formula, symmetry, system, method, remark, result
hafnium silicate, I4_1/amd, "Sc substituting for Hf, charge +1, spin 1, about C1 symmetry, nucleus: Si with 4 O at 1.60 to 1.67 Å, 3.28 Å from the atom with the most spin", PBEsol on HSE06 geometries, "a lower, rearranged state exists; the isotropic part lacks core polarization", ²⁹Si Fermi contact term 10.7 MHz; A_dip(²⁹Si) (A∥ = A_iso + 2A_dip) -0.25 MHz
O2 adsorbed on Ir(111) precovered with 1.9 hfac per nm², -, "1.61 nm² cell, hfac: hexafluoroacetylacetonate", rev-vdW-DF2, this method missed its lab check on clean surfaces; the clean surface's cell may differ in width, "change in adsorbate binding energy from the clean surface (positive = weakened, negative = strengthened) 0.21 eV"
Al(CH3)3F* + WOF3* → Al(CH3)2F* + WO(CH3)F3* on W(110), -, -, harmonic transition-state theory on optB88-vdW//rev-vdW-DF2, "the same calculation in rev-vdW-DF2 missed its lab check on barriers; a bond is so stretched that an adsorbate may be little more than its pieces; a lower path, on which other bonds change too, may exist; further bonds break past the saddle", "log10 of the reverse rate constant in s⁻¹ at 300 °C, per site at unit coverages 0.6"
α-cristobalite SiO2(101) with 4.9 single silanols per nm², -, "band of the antisymmetric Mo-Cl stretch of Cl bonded to Mo (the higher in wavenumber of 2 such; one mode per cell) at the reacting site before the step O-MoCl4* + AlEt3 → O-MoEtCl3* + AlEt2Cl (earlier: MoCl5 binds at O-H and loses Cl as HCl), 1.6 nm² cell", DFT (PBEsol), -, average length of the bonds undergoing the stretching vibration 2.236 Å
single Mg dopant replacing a host atom 0.7 Å under the Mo(111) surface, -, -, r2SCAN+rVV10 on rescaled rev-vdW-DF2 geometries, the same calculation in rev-vdW-DF2 missed its lab check on pure metals, "substitutional formation energy E_form (Mg supplied by solid magnesium, Mo removed to solid molybdenum) 0.56 eV; segregation energy ΔE_seg referenced to a like site 5.2 Å beneath the surface (negative values favour this site) -0.85 eV"
second intermediate in the aqueous cleavage of the Si-O bond of Si(OSiH3)2(O⁻)-OSiH3 (a cluster model of SiO2 in an alkali) by acid hydrolysis with H3O⁺, -, "3 further explicit waters, etchant at 1 mol/L, associative path; at this point: adduct", B3LYP-D4/C-PCM, -, Si–O distance to the leaving group 1.814 Å
amorphous In-Ga-Zn-O (In:Ga:Zn = 1:4:1), -, "Ga atom (bonded to 4 O; 3.21 Å from the defect) at interstitial H (charge -1; as H on metal; nearest metals Ga at 1.6 Å, Zn at 2.7 Å, Ga at 3.1 Å, Ga at 3.2 Å and Zn at 3.3 Å)", r2SCAN meta-GGA, "not checked against measurements; a learned potential made the glass; usually not the lowest form at this charge; without the cell's charged background, about 0.2 eV higher per unit of positive charge; with the core hole its sign may differ", "ΔEB(Ga 1s, initial state) with respect to the pristine-film Ga average -0.16 eV; initial-state contribution to the Ga 1s binding energy shift, referenced to the same atom with no defect present 0.02 eV"
N-modified Cu(111) (13.7 N nm⁻² added to the bare surface), -, "recoil ejection of N from the surface, 0.66 nm² slab at 0 K, outermost N with 4 bonds to substrate Cu, launched at 6.271 eV along the outward normal, single run", r2SCAN molecular dynamics, "may be off, as the trajectory didn't conserve energy well", N restoring force (t = 5.93 fs) 3.19 eV/Å; N restoring force (t = 12.76 fs) 3.75 eV/Å; N restoring force (t = 20.07 fs) 3.10 eV/Å; N restoring force (t = 32.52 fs) 1.10 eV/Å; N restoring force (t = 48.82 fs) 0.45 eV/Å; N restoring force (t = 71.28 fs) 0.12 eV/Å
amorphous Ga-Zn-O with Ga:Zn = 1:2, -, "Ga atom (neighbours O at 1.83, 1.86, 2.00 and 2.19 Å; H at 1.67 Å; nearest metal Ga at 2.96 Å; 1.67 Å from the defect) at an O vacancy holding one H (charge 0; as H on metal; the missing O was bonded to 2 Ga and 1 Zn; nearest metals Zn at 1.7 Å, Ga at 2.1 Å, Ga at 2.1 Å, Ga at 3.4 Å and Zn at 3.4 Å)", LAK on r2SCAN geometries, a learned potential made the glass; it may ionize in a larger cell; this form is never the stable one in HSE06, s-orbital spin population in the atom's PAW sphere 0.020 electrons; spin-up minus spin-down p occupancy of the atom's PAW sphere 0.028 electrons; l = 2 spin population in the atom's PAW augmentation sphere 0.004 electrons
gaseous RuH(CO), -, name: carbonylhydridoruthenium, G0W0@ωB97X-D3(BJ)//ωB97X-D3(BJ), not checked against measurements, "negative of the energy of occupied level 7 relative to vacuum, counted from the highest, degenerate levels grouped 11.3 eV; negative of the energy of occupied level 8 relative to vacuum, counted from the highest, degenerate levels grouped 14.9 eV; negative of the energy of occupied level 9 relative to vacuum, counted from the highest, degenerate levels grouped 14.9 eV; negative of the energy of occupied level 10 relative to vacuum, counted from the highest, degenerate levels grouped 18.1 eV; negative of the energy of occupied level 11 relative to vacuum, counted from the highest, degenerate levels grouped 33.5 eV"
"zinc-blende-type GaN alloyed with Ca and Sn at cation fractions of 16.7% and 16.7%, respectively", -, "fully relaxed Ga32Ca8Sn8N48 supercell, one special quasi-random structure", r2SCAN+rVV10, -, ECN of Ga 3.9; average bond distance of Ga to its bonded neighbors 1.961 Å; ECN of Sn 4.0; average bond distance of Sn to its bonded neighbors 2.069 Å; ECN of Ca 4.0; average bond distance of Ca to its bonded neighbors 2.267 Å
hydroxylated m-ZrO2(-111) at a bridging OH coverage of 4.5 nm⁻², -, "N atom (bonded to 2 C and Hf) of intact adsorbed HfCp(NMe2)3, 0.75 nm⁻² coverage", HSE06 ΔSCF on r2SCAN+rVV10 geometries, "its lab check passed, but had no case like this; partly dissociated, with a bond stretched by over 18%; at best metastable, as a reacted form is lower; a bond of the surface opens", "N 1s binding energy (referenced to the vacuum level of the adsorbate-free surface, calibrated to one measured line) 401.89 eV"
Pd occupying a single Si vacancy 0.6 Å below the δ-Ni2Si(100) surface with Ni termination, -, unit cell with b < a < c, rev-vdW-DF2, this method missed its lab check on pure metals; the clean slab may be magnetic, "substitutional formation energy E_form (Pd supplied by solid palladium, Si removed to solid silicon) 2.18 eV"
reaction Ti(N(CH3)2)2Cl2(g) + 8 SiH2I2(g) → TiSi2(s) + 4 SiI4(g) + 2 CH3NCH2(g) + 2 SiH3Cl(g) + 6 H2(g), -, -, RPBE//rev-vdW-DF2, "this method missed its lab check, putting depositions too far uphill", "reaction energy from total electronic energies 3.19 eV; thermodynamic driving force as ΔG of reaction at 200 °C, each gas at 1 bar 0.51 eV; thermodynamic driving force as ΔG of reaction at 300 °C, each gas at 1 bar 0.05 eV; thermodynamic driving force as ΔG of reaction at 400 °C, each gas at 1 bar -0.42 eV"
amorphous In-Ga-Zn oxide (In:Ga:Zn = 2:1:3), -, "Zn atom (bonded to 4 O; 3.55 Å from the defect) at interstitial H (charge -1; as a hydroxyl; nearest metals Zn at 2.5 Å, In at 2.7 Å, Zn at 2.7 Å, Zn at 2.8 Å and In at 3.1 Å)", r2SCAN meta-GGA, "such values missed their lab check; a learned potential made the glass; metals trap two of the electrons, and in HSE06 such forms are almost never as stable as charge +1; includes a lasting rearrangement of the glass", ⁶⁷Zn quadrupolar coupling constant C_Q 13.5 MHz; quadrupolar asymmetry parameter ηQ 0.42
cubic ZnS (F-43m) with Al/(Al+Zn) = 6.25% (1.6×10²¹ cm⁻³), -, "periodically doped with neutral impurities, r2SCAN cell parameters from before doping, excluding SOC", TASK on r2SCAN geometries, the same calculation in HSE06 missed its lab check; the sampled k-points may miss some valleys, "optical band gap widening (undoped host, same electron concentration, jellium background) 1.027 eV; optical mass m_opt with the donors replaced by host atoms and jellium at the same free-electron count 0.485 m0; unscreened Drude plasma energy with the dopants replaced by jellium at the same free-electron density 2.13 eV"
β-silicon nitride, P6_3/m, "Ti substituting for Si next to a H interstitial, energetically preferred configuration in each charge state", DD-r2SCAN, the supercell may bias an open shell's anisotropy; not checked against measurements, "strain derivative of the formation energy in charge state 0 under tensile biaxial strain in the (001) plane -213 meV/%; lowest slope of formation energy vs. tensile strain among defect orientations, uniaxial stress along [100], charge 0 -136 meV/%; rate of change of the formation energy with uniaxial-stress tensile strain along [100], q = 0, highest value over orientations 14 meV/%"
zirconium carbide, Fm-3m, "Ir substituting for C, element-rich limits at μi = μi(pure element) or where a vacancy formation energy reaches zero, other compounds neglected", PBEsol on r2SCAN geometries, not checked against measurements, heat of solution of bulk iridium at the Zr-rich limit 4.15 eV; heat of solution of bulk iridium at the C-rich limit 5.12 eV
"dissociative ionization of the gas-phase tetrahydrofuran adduct CoCl2·thf by electron impact into Cl⁺, neutral CoCl·thf and 2 electrons", -, thf: tetrahydrofuran, r2SCAN-D4//ωB97X-D3(BJ), not checked against measurements, minimum energy thermochemically required for the reaction at 0 K 16.85 eV
short-circuited V(111)/HfO2(111)/V(111) capacitor with the film in the ferroelectric Pca2_1 phase, -, "6 cation layers in the film, V (bcc, Im-3m) strained to the film's in-plane lattice, sharp-interface monodomain model, P defined with respect to cubic fluorite", r2SCAN+rVV10, the same calculation in HSE06 missed its lab check; an electrode reconstructed, φBn at the interface where P points from the electrode into the film 1.27 eV; n-type SBH (polarization into the interface) 1.45 eV; hole Schottky barrier height with polarization pointing away from the interface 3.67 eV; Schottky barrier for holes ΦBp (P toward the contact) 3.49 eV
β-gallium(III) oxide, -, "P substituting for O, O site in a shell of 3 Ga, mean radius 1.91 Å, charge states +3 and +2 with net moments of 0 μB and 1 μB respectively, the +3 state being metastable", HISS, it has rearranged away from the named sites; one charge is never the lowest (negative U); the host also self-traps holes; such values missed their lab check, vertical emission energy for radiative hole capture at charge state +2 0.78 eV
the reaction Si3H8* → SiH3SiH2SiH2* + H* on Si-terminated tetragonal MoSi2(112) precovered with 4.0 N(CH3)2 per nm², -, 1.24 nm² cell, r2SCAN+rVV10//rev-vdW-DF2, the same calculation in rev-vdW-DF2 missed its lab check on clean surfaces' barriers, "intrinsic activation energy of the surface step, from the adsorbed reactant 0.83 eV; reverse activation barrier from the separately adsorbed products 1.33 eV; Ea,app (from the gas-phase reactant) 0.35 eV"
the transition state of the gas-phase silylation BBr3 + SiH2Cl2 → BBr2SiHCl2 + HBr, -, singlet path, ωB97X-D3(BJ), -, forming H–Br bond length 1.60 Å; Mayer bond order of the forming H-Br bond 0.52
GaN(10-10) with one NH2 on each top Ga and one H on each top N, -, "recoil ejection of NH2 from the surface, COM kick to NH2 along the outward normal, E_recoil = 4.192 eV, 1 N-Ga bond to slab, group's N at depth 0.73 Å from topmost atom, A_cell = 0.99 nm², T = 0 K, one run", r2SCAN molecular dynamics, -, vertical displacement of NH2 at 7.94 fs 0.53 Å; vertical displacement of NH2 at 16.9 fs 1.01 Å; vertical displacement of NH2 at 30.4 fs 1.53 Å; vertical displacement of NH2 at 48.4 fs 2.03 Å; vertical displacement of NH2 at 70.9 fs 2.53 Å; vertical displacement of NH2 at 97.9 fs 3.02 Å
gaseous Mn(SiH3)(CO)5⁺, -, "doublet, cation of: pentacarbonyl(silyl)manganese", ωB97X-D3(BJ), -, Hirshfeld charge on Mn 0.02 e; Hirshfeld charge of the silyl group 0.16 e; least positive net Hirshfeld charge on one coordinated CO 0.14 e; most positive Hirshfeld fragment charge of any coordinated CO 0.21 e; integrated spin density on the Mn atom (Hirshfeld partitioning) 0.96; silyl Hirshfeld spin population -0.04
hexagonal lanthana, P-3m1, "Mn substituting for La, charge -1, spin 5/2, about C3v symmetry, nucleus: La with 7 O at 2.33 to 2.79 Å, 3.42 Å from the atom with the most spin, mean of 3 alike", r2SCAN on HSE06 geometries, hardly checked against measurements for such a metal; the isotropic part lacks core polarization, isotropic hyperfine constant a_iso of ¹³⁹La 1.50 MHz; anisotropic ¹³⁹La hyperfine coupling constant b (A∥ = a + 2b) 0.23 MHz
clean monoclinic HfO2(-111) surface, -, "C atom (bonded to 2 O and C, and to O of the surface) of intact adsorbed EtCOOH, 0.76 nm⁻² coverage", r2SCAN ΔSCF on r2SCAN+rVV10 geometries, "not checked against measurements; at best metastable, as a reacted form is lower; a bond of the surface opens", C 1s binding energy shift referenced to gas-phase C2H5COOH (C bonded to 2 O and C) -0.70 eV; initial-state part of the C 1s shift (relative to C bonded to 2 O and C in gaseous EtCOOH) 1.32 eV; final-state (screening) part of the C 1s shift (relative to C bonded to 2 O and C in gaseous EtCOOH) -2.02 eV
wurtzite aluminum nitride, P6_3mc, "Ca substituting for Al next to Sc substituting for Al, charge 0, spin 1/2, about C1 symmetry, nucleus: Al with 4 N at 1.85 to 1.90 Å, 1.9 Å from the atom with the most spin", DD-PBE0 on HSE06 geometries, the isotropic part lacks core polarization, isotropic ²⁷Al HFCC -28.5 MHz; b(²⁷Al) = (A∥ − A_iso)/2 0.89 MHz
the reactant complex of the gas-phase abstraction WO2Cl2 + GeH3 → WO2Cl + GeH3Cl, -, doublet, PW6B95-D3(BJ)//ωB97X-D3(BJ), not checked against measurements; strong spin-orbit coupling is left out, "H(298 K) − ΣH(free reactants, 298 K) -26.2 kJ mol⁻¹"
anatase titanium dioxide, -, "Ni substituting for Ti, charge +2, spin 1, about C2 symmetry, nucleus: Ni with 6 O at 1.84 to 1.86 Å, part of the defect, 1.84 Å from the atom with the most spin", PBEsol on HSE06 geometries, "not checked against measurements; a lower, rearranged state exists", nuclear quadrupole coupling constant e²qQ/h of ⁶¹Ni -28.0 MHz
amorphous In-Ga-Zn-O (In:Ga:Zn = 5:1:3), -, "O atom (neighbours Ga at 1.79 Å (which has 4 O), Zn at 1.94 Å (4 O), In at 2.23 Å (4 O); 3.48 Å from the defect) at an O vacancy holding one H (charge -1; as H on metal; the missing O was bonded to 2 In, 1 Ga and 1 Zn; nearest metals Ga at 1.8 Å, In at 2.1 Å, In at 2.2 Å, Zn at 2.2 Å and In at 3.5 Å)", HSE06 ΔSCF on r2SCAN geometries, "not checked against measurements; a learned potential made the glass; it may ionize in a larger cell; metals trap two of the electrons, and in HSE06 such forms are almost never as stable as charge +1; without the cell's charged background, about 0.2 eV higher per unit of positive charge", O 1s binding energy relative to the average for oxygen in the defect-free film -0.39 eV
Al(CH3)3Cl* + TiCl3* → Al(CH3)2Cl* + Ti(CH3)Cl3* on Al3Ti(110) (Al termination), -, -, harmonic transition-state theory on RPBE//rev-vdW-DF2, "the path's real top is probably higher; only an estimate, as no saddle converged", base-10 logarithm of the per-site forward rate constant in s⁻¹ at 200 °C and unit coverages 11.5; base-10 logarithm of the per-site forward rate constant in s⁻¹ at 300 °C and unit coverages 11.6; base-10 logarithm of the per-site forward rate constant in s⁻¹ at 400 °C and unit coverages 11.7